Simulation summary

| formula | symmetry | system | functional | remark | result |
|---|---|---|---|---|---|
| AuSn | P2$_{1}$/m | - | LDA (VWN) | - | density of states within about 0.2 eV of the Fermi level 0.406 states/eV per atom; mean Fermi velocity 9.549 10⁵ m/s |
| Pb$_{3}$Ge$_{2}$O$_{7}$ | R-3c | with the lattice vectors of Pb$_{3}$Si$_{2}$O$_{7}$ | GGA-PBEsol | - | mean distance to the nearest neighbour 1.892 Å; mean distance from the Ge site to its 4 nearest neighbours 1.762 Å |
| C16H10HgN4O2 | P-1 | at 4.5 GPa | rVV10 | - | electron effective mass 0.62 electron masses |
| Fe$_{2}$BiO | I4$_{1}$/amd | - | CHGNet 0.3.0 (machine-learned potential) | - | lowest optical phonon at the zone centre (negative if imaginary) -101.2 cm⁻¹ |
| thortveitite-type Mg2As2O7 | C2/m | - | GGA-PBEsol | - | formation energy -1.93 eV per atom |
| Li$_{2}$UO$_{3}$ | C2/m | - | r²SCAN | - | magnetic moment 0.33 μB per atom |
| WCl6 | P-31m | - | r2SCAN+D3(BJ) | - | calculated smallest direct gap 1.907 eV |
| W2Mo2S5Te3 | P3m1 | -2.4% uniaxial strain along [11-20] | r2SCAN+D3(BJ) | - | volume 20.0 Å³ per atom |
| CuSn$_{2}$ | Fm-3m | with the lattice vectors of IrSn$_{2}$ | HSE | - | bulk modulus 86 GPa |
| Ga$_{2}$B$_{3}$N$_{3}$P$_{2}$ | I-4m2 | - | GGA-PBEsol | - | volume 10.0 Å³ per atom |
| Fe$_{4}$CuPd$_{2}$Ni | P4/mmm | - | EAM (force field) | - | lowest optical phonon at the zone centre (negative if imaginary) 88.12 cm⁻¹ |
| cubic perovskite TlNiF$_{3}$ | - | biaxially strained by +2% in the (110) plane | HSE | - | density 7.439 g/cm³; mean distance to the nearest neighbour 2.231 Å; shortest distance from Ni to its first shell of neighbours 2.063 Å; longest distance from Ni to its first shell of neighbours 2.100 Å; strain normal to the (110) plane -1.627 % |
| Gd$_{3}$Co$_{2}$Zn | P4/mmm | - | GGA-PBEsol | doubtful | magnetic moment 3.42 μB per atom |
| Ba$_{4}$CuAuAs$_{2}$ | P4/mmm | - | rSCAN | - | volume 31.4 Å³ per atom |
| InLiS | R-3m | - | PET-OMat-S (machine-learned potential) | without LO-TO splitting | highest zone-center phonon 698 cm⁻¹ |
| NpNi2Si2 | I4/mmm | +0.75% biaxial strain in the (110) plane | PBEsol+SOC | - | magnetic moment 0.00 μB per atom |
| FeCo$_{9}$Pt$_{2}$ | P3m1 | biaxially strained by +2% in the (11-20) plane | EAM (force field) | - | energy relative to the unstrained cell 7.197 meV/atom; mean in-plane stress, positive in tension 5.005 GPa |
| ordered PdTe$_{0.5}$Se$_{1.5}$ | Pc | biaxially strained by -0.75% in the (010) plane | rev-vdW-DF2 | - | longest distance from Te to its first shell of neighbours 2.713 Å; strain normal to the (010) plane 0.953 % |
| Heusler UNi$_{2}$Sn | - | - | r²SCAN | - | density of states within about 0.2 eV of the Fermi level 1.018 states/eV per atom; mean Fermi velocity 2.130 10⁵ m/s; shear modulus (Hill average) 53.42 GPa; Young's modulus (Hill average) 143.9 GPa; elastic constant C11 251.8 GPa; elastic constant C12 109.0 GPa |
| Pb3Ge12Si | R3m | - | GGA-PBEsol | - | volume 25.8 Å³ per atom |
| Pd$_{6}$SbTe$_{2}$ | I4mm | biaxially strained by +0.5% in the (001) plane | PBEsol+DMFT | - | largest lasting moment of a d shell in the paramagnet 0.026 μB; largest instantaneous moment of a d shell 0.721 μB; mass enhancement of the quasiparticles 1.039 |
| InBi$_{2}$S$_{4}$ | Pbam | - | MACE-MPA-0 (machine-learned potential) | doubtful: it relaxed to a cell whose proportions differ from the given one's by over 8% | formation energy -0.34 eV per atom |
| In$_{2}$Ga$_{4}$TeS$_{3}$Se$_{2}$ | Cm | sheared by +4.5% between the [010] and [001] axes | r2SCAN+D3(BJ) | - | energy relative to the unstrained cell 1.648 meV/atom; shear stress 0.469 GPa |
| TiMnSe$_{8}$ | P422 | - | r2SCAN+SOC | - | calculated band gap 0.00 eV |